First-principles data

Calculations on K1 Li1 P1 Rb1 (space group P21/m) with HSE06 yield an E_f of -0.40 eV atom⁻¹. With Stillinger-Weber (force field), we obtain for ordered Hg0.75Zn0.25Te (space group Amm2) a lowest zone-center optical phonon frequency (negative if imaginary) of 39.60 1/cm.